Computed values

Q: What does transition-state theory on optB88-vdW//r2SCAN+rVV10 (no better than guessing on published processes) give for the initial uptake of bis(ethylcyclopentadienyl)ruthenium after the inhibitor trimethoxy(propyl)silane (100 Pa; a full layer wherever it stays) on clean TiN(100) vs. amorphous Si3N4 (4.3 NH2/nm², 4.3 NH/nm²) (P_prec = 10 Pa) (remark: r2SCAN+rVV10 missed its lab check on sticking probabilities; first steps on ideal surfaces, not a film's selectivity; one patch of a glass that a learned potential made; the limits are for a further step that takes 1 s or no time; the slab has a lower form; this approach missed its lab check on selectivity)?
A: The lower limit of log10 of the uptake rate on TiN(100) over that on Si3N4 (250 °C) is 11.6, the lower limit of log10 of the uptake rate on TiN(100) over that on Si3N4 (350 °C) is 9.8, the upper limit of log10 of the uptake rate on TiN(100) over that on Si3N4 (250 °C) is 13.9 and the upper limit of log10 of the uptake rate on TiN(100) over that on Si3N4 (350 °C) is 11.8.